Calculated properties

r²SCAN predicts that C replacing O, plus added H, near the interface of an amorphous SiO2 layer on amorphous InGaZnO4 (4.0 Å into the a-InGaZnO4 from interface 1) (remark: one site in one model; one charge is only metastable; the passivant doesn't stay bonded at the defect; includes a wider rearrangement of the stack; an unsure charge correction; its depth differs with its charge; the same calculation in HSE06 missed its lab check) has a +7/+6 CTL referenced to the VBM of amorphous InGaZnO4 of 3.15 eV and a +5/+4 CTL referenced to the VBM of amorphous InGaZnO4 of 4.37 eV.